DFT (r2SCAN) predicts that CaTcO3 (space group R-3c) has an enthalpy of formation of -2.41 eV/atom.

DFT (r2SCAN) gives MgInO2 (space group Pmmn) a net spin moment of 0.00 μ_B/atom.

r²SCAN+U gives LaTi3O6 (space group P63/mcm) a calculated band gap of 0.71 eV.

G₀W₀@HSE06 with spin-orbit coupling predicts that NaCl-type SnS has an E_inv (G0W0, negative for inverted bands) of -0.41 eV, a G₀W₀ margin of the topological class of 0.41 eV and a lasting inversion energy from one-shot GW of 0.00 eV.

DFT (r2SCAN) predicts that Sr2LaScO5 (space group C2/m) has a net spin moment of 0.00 μ_B/atom.

DFT (r2SCAN) predicts that the Ba4TiIr2O12 (11-22) surface (space group P63mc) has an E_surf of 0.80 J m-2.

DFT (r2SCAN) predicts that Sr2GeO3 (space group P63) has a density of 4.92 g/cm^3, a ΔE vs. competing phases of 131 meV/atom and a crystal binding energy relative to isolated atoms of 5.13 eV/atom.

DFT (r2SCAN) gives Ti3BO (space group Pnma) a density of 4.92 g/cm^3, a ΔE vs. competing phases of 13 meV/atom, a crystal binding energy relative to isolated atoms of 6.15 eV/atom and a density of states at the Fermi energy of 0.53 per eV per atom.